{"formula": "Sn₂AuPd₂", "sg": "P3m1", "case": "In_{Sn} (6-fold site), 1 in every 12 substituted", "xc": "PET-OMAD-S (machine-learned potential)", "ΔE_sub [eV]": -0.04}
{"formula": "HfTiO4", "sg": "I-4m2", "case": "Ta substituting for Ti, 1 in 5", "xc": "DFT-PBE", "ΔE_sub [eV]": 0.63}
{"formula": "WN (tungsten mononitride)", "sg": "P3m1", "case": "C_{N}, biaxial ε_∥ = +1.2% on (0001), doping level 1/18", "xc": "AM05", "remark": "doubtful: it includes the strain energy of another functional's geometry", "ΔE_sub [eV]": -0.28}
{"formula": "Hf3Zr3C2N2", "sg": "P1", "case": "S substituting for N (next to 4 Hf and 2 Zr), 1 in 6", "xc": "AM05", "remark": "doubtful: it includes the strain energy of another functional's geometry", "ΔE_sub [eV]": 1.65}
{"formula": "ordered Sc₀.₅Al₀.₅N", "sg": "C2/m", "case": "C_{N} (next to 3 Al and 3 Sc), 1 in every 24 substituted", "xc": "optB86b-vdW", "remark": "doubtful: it includes the strain energy of another functional's geometry", "ΔE_sub [eV]": 4.25}
{"formula": "Cd4Se3Te", "sg": "P3m1", "case": "Al substituting for Cd (site 2 of 4), 1 in 16", "xc": "DFT-PBEsol", "ΔE_sub [eV]": 0.31}
{"formula": "TaWTe4", "sg": "P-6m2", "case": "Cr substituting for W, 1 in 4", "xc": "DFT (LDA)", "remark": "doubtful: it includes the strain energy of another functional's geometry", "ΔE_sub [eV]": 0.14}
{"formula": "Al₃Mg", "sg": "Cmmm", "case": "Pb_{Al} (next to 8 Al and 4 Mg), 1 in every 24 substituted", "xc": "DFT-PBE", "remark": "doubtful: it includes the strain energy of another functional's geometry", "ΔE_sub [eV]": 0.76}
{"formula": "Si₃CGe₂", "sg": "P3m1", "case": "B_{C}, ε_biaxial = +2.25%, strain plane (0001) in the ordered-cell basis, doping level 1/4", "xc": "DFT-PBEsol", "ΔE_sub [eV]": -1.19}
{"formula": "BiY₂O₂", "sg": "I4/mmm", "case": "F_{O}, ε_biaxial = -0.75%, strain plane (001) in the ordered-cell basis, doping level 1/10", "xc": "DFT-r2SCAN", "ΔE_sub [eV]": -0.08}
{"formula": "NbP (niobium phosphide)", "sg": "I4₁md", "case": "W_{Nb}, 1 in every 18 substituted", "xc": "DFT-PBE", "remark": "doubtful: it includes the strain energy of another functional's geometry", "ΔE_sub [eV]": 1.07}
{"formula": "In₂ScYN₄", "sg": "R-3m", "case": "C_{N} (next to 3 In and 3 Sc), 1 in every 16 substituted", "xc": "MACE-MPA-0 (machine-learned potential)", "ΔE_sub [eV]": 2.28}
{"formula": "tetragonal rutile vanadium dioxide", "case": "Cl_{O}, 1 in every 16 substituted", "xc": "DFT-PBE", "remark": "doubtful: it includes the strain energy of another functional's geometry", "ΔE_sub [eV]": 2.56}
{"formula": "InSb (indium antimonide)", "sg": "P3m1", "case": "Sn_{In}, 1 in every 18 substituted", "xc": "MACE-MPA-0+D3(BJ) (machine-learned potential)", "ΔE_sub [eV]": 0.47}
{"formula": "GeSi₂", "sg": "P3m1", "case": "Ga_{Si} (next to 3 Ge and 1 Si), 1 in every 16 substituted", "xc": "DFT-PBEsol", "ΔE_sub [eV]": 0.37}
{"formula": "Al₅Zn₃", "sg": "P2/m", "case": "Ga_{Zn} (next to 8 Al and 4 Zn), 1 in every 12 substituted", "xc": "PET-OMat-S (machine-learned potential)", "ΔE_sub [eV]": 0.05}
{"formula": "ZnMg₅O₆", "sg": "P2/m", "case": "Sb_{Zn}, 1 in every 4 substituted", "xc": "DFT-PBE", "ΔE_sub [eV]": 4.97}
{"formula": "ordered In₀.₈Al₀.₂Sb", "sg": "Cm", "case": "Pb_{In} (site 1 of 4), 1 in every 12 substituted", "xc": "MACE-MPA-0 (machine-learned potential)", "ΔE_sub [eV]": 0.64}
{"formula": "ZnS", "sg": "Cm", "case": "Cl substituting for S (site 4 of 5), 1 in 15", "xc": "DFT-PBE", "remark": "doubtful", "ΔE_sub [eV]": 1.54}
{"formula": "GeSi₅", "sg": "C2/m", "case": "Sb_{Si} (site 2 of 5), 1 in every 30 substituted", "xc": "DFT-PBEsol", "remark": "doubtful", "ΔE_sub [eV]": 0.78}
{"formula": "Hf₂CSn MAX phase", "sg": "P6₃/mmc", "case": "Ga_{Sn}, 1 in every 8 substituted", "xc": "DFT-r2SCAN", "ΔE_sub [eV]": -0.23}
{"formula": "ordered Sn₀.₅Si₀.₅O₂", "sg": "Cmmm", "case": "P_{O} (3-fold site), 1 in every 16 substituted", "xc": "SevenNet-0 (machine-learned potential)", "ΔE_sub [eV]": 5.68}
{"formula": "CrTe", "sg": "Fm-3m", "case": "Fe substituting for Cr, 1 in 16", "xc": "DFT-PBE", "ΔE_sub [eV]": 0.75}
{"formula": "V5S4", "sg": "I4/m", "case": "N substituting for S, 1 in 12", "xc": "r2SCAN+rVV10", "remark": "doubtful: it includes the strain energy of another functional's geometry", "ΔE_sub [eV]": 1.13}
{"formula": "CuPt-ordered In₀.₅Al₀.₅P", "case": "Ge_{In}, 1 in every 7 substituted", "xc": "AM05", "remark": "doubtful: it includes the strain energy of another functional's geometry", "ΔE_sub [eV]": 1.03}
{"formula": "defect chalcopyrite mercury gallium selenide", "case": "S_{Se}, 1 in every 20 substituted", "xc": "DFT-r2SCAN", "ΔE_sub [eV]": -0.13}
{"formula": "Ta₂Hf₃S₆Se₄", "sg": "P3m1", "case": "As_{Se} (site 4 of 4), 1 in every 12 substituted", "xc": "rev-vdW-DF2", "remark": "doubtful: it includes the strain energy of another functional's geometry", "ΔE_sub [eV]": 2.00}
{"formula": "ordered AlSe₀.₈₇₅S₀.₁₂₅", "sg": "Cm", "case": "Pb_{Al} (site 8 of 8), 1 in every 16 substituted", "xc": "PET-MAD-S 1.6+D3(BJ) (machine-learned potential)", "ΔE_sub [eV]": 1.61}
{"formula": "Al₃Ga₂P₄As", "sg": "Cm", "case": "Pb_{Al} (site 2 of 3), 1 in every 9 substituted", "xc": "DFT (LDA)", "remark": "doubtful: it includes the strain energy of another functional's geometry", "ΔE_sub [eV]": 2.44}
{"formula": "BaZrP2O8", "sg": "P-3m1", "case": "Si substituting for P, 1 in 6", "xc": "PET-OMat-S (machine-learned potential)", "ΔE_sub [eV]": 0.67}
{"formula": "ordered Sn₀.₁₂₅Si₀.₈₇₅", "sg": "P-43m", "case": "Bi_{Si} (next to 4 Si), 1 in every 28 substituted", "xc": "DFT-PBE", "ΔE_sub [eV]": 1.39}
{"formula": "Mg₂GeSiN₄", "sg": "P2₁", "case": "B_{Si}, 1 in every 4 substituted", "xc": "PBEsol+D3", "remark": "doubtful: it includes the strain energy of another functional's geometry", "ΔE_sub [eV]": 3.40}